Computed values

## SbB₃O₆ in #5
BSE on r²SCAN results
linear dichroism at the O 1s absorption edge: 2.11 Mb
redshift of the first oxygen K-edge peak from the conduction band onset by the Bethe-Salpeter equation: 1.7 eV

## KAsO₃ (001) in #19
r2SCAN meta-GGA results
ionization potential: 6.79 eV